Simulation summary

TiNbCu$_2$ (P4mm, tetragonal), (110) face, 8.8 Å film by PBEsol -> workfunction 4.44 eV
NiCu$_2$ (Fm$\bar{3}$m, cubic), (111) face, 12.7 Å film by PBE -> workfunction 5.04 eV
BaMgGe, (100) film, about 12 Å thick, with In for the outermost Mg by HSE06 (remark: doubtful: this k-mesh is coarse for a metal) -> workfunction 3.29 eV
Ba$_2$InBi (Amm2, orthorhombic), (110) face, 3.6 Å film by revPBE -> workfunction 2.35 eV
W$_2$MoSi$_6$ (C222, orthorhombic), (001) face, 19.9 Å film by PBE -> workfunction 4.28 eV
TiSnS2Se2 (P2/m), sheet, 2 layers by PBE+D3(BJ) -> workfunction 5.83 eV
AuAg (P$\bar{6}$m2, hexagonal), (11$\bar{2}$0) face, 7.3 Å film by PBE -> workfunction 4.69 eV
HfZrVTe6 (Cm), sheet, 1 layer by r2SCAN -> workfunction 5.16 eV
MnFeSeTe (Pmm2, orthorhombic), 2D sheet, 3 layers by PBE+D3(BJ) (remark: doubtful) -> workfunction 4.25 eV
ZrTe$_5$ (Cmcm, orthorhombic), 2D sheet, 1 layer by PBE+D3(BJ) -> workfunction 4.34 eV
marcasite-type RuAs$_2$ (Pnnm, orthorhombic), (100) face, 5.5 Å film by r2SCAN -> workfunction 4.85 eV
Ag$_2$CuAl (I$\bar{4}$m2, tetragonal), (100) face, 5.7 Å film by PBEsol -> workfunction 4.36 eV
Ta$_2$BP, (11$\bar{2}$0)-cut slab, about 8 Å thick (on the ordered crystal's own axes), with C for the outermost B by r²SCAN+SOC -> workfunction 4.17 eV
orthorhombic WP$_2$, (010) face, 11.1 Å film by PBEsol -> workfunction 4.94 eV
ordered Ba$_2$Hg$_{0.5}$Cd$_{0.5}$Sn (R$\bar{3}$m, rhombohedral), (10$\bar{1}$0) face, 5.2 Å film by PBE -> workfunction 2.33 eV
ordered Ta$_{0.5}$Nb$_{0.5}$WO$_4$ (Cmm2, orthorhombic), (010) face, 7.0 Å film by PBEsol -> workfunction 5.04 eV
RuCoNi (P3m1, trigonal), (11$\bar{2}$0) face, 5.2 Å film by PBE -> workfunction 4.45 eV
B20 CoSi, (001) face, 6.6 Å film by PW91 -> workfunction 4.61 eV; vs expt.: CoSi (P213): work function 4.87 eV (polycrystal)
GaGeTe, neutral missing Ga atom in a sheet, 24-atom cell by PBEsol (remark: doubtful) -> workfunction 4.67 eV
FeSi-type OsSi (P2$_1$3, cubic), (001) face, 4.8 Å film by PBEsol -> workfunction 5.11 eV
IrCo$_4$ (C2/m, monoclinic), (001) face, 10.7 Å film by PBE -> workfunction 4.44 eV
RuNiSi$_4$ (P4/mmm, tetragonal), (101) face, 12.8 Å film by PBE -> workfunction 4.96 eV
HfZrSeS$_3$O$_2$, As-for-O substitution (next to 1 S) in a sheet, under -2% of biaxial strain in its plane, 12.5% As by PBE (remark: doubtful) -> workfunction 5.03 eV
YN, (001)-cut slab, about 7 Å thick, with Sc for the outermost Y by PBEsol -> workfunction 4.00 eV
TaTiC$_2$ (P4/mmm, tetragonal), (110) face, 8.8 Å film by PBE -> workfunction 3.84 eV
Al (Fm-3m), (110) surface, 9.9 Å film by r2SCAN -> workfunction 4.01 eV; vs expt.: work function 4.28 eV (fcc, (110) face)
ordered InP$_{0.5}$Sb$_{0.5}$, (11$\bar{2}$0)-cut slab, about 8 Å thick (on the ordered crystal's own axes) by PBEsol -> workfunction 4.10 eV
ordered Hf$_{0.5}$Zr$_{0.5}$SnS$_2$Se$_2$, 2D sheet by PBE (remark: doubtful) -> workfunction 5.96 eV
Mg3Au (P63/mmc), (0001) surface, 8.5 Å film by PBE -> workfunction 3.23 eV
bcc Fe (Im$\bar{3}$m, cubic), (111) face, 4.1 Å film by PBE -> workfunction 3.90 eV; vs expt.: work function 4.81 eV (bcc, single crystal, (111) face, photoemission)
Sb$_2$SeTe$_2$, neutral missing Sb atom in a sheet, 35-atom cell by PBE+D3(BJ) (remark: doubtful) -> workfunction 4.86 eV
TiZrNTe$_2$, Hf-for-Zr substitution in a sheet, 1 in 7 by PBEsol (remark: doubtful) -> workfunction 4.45 eV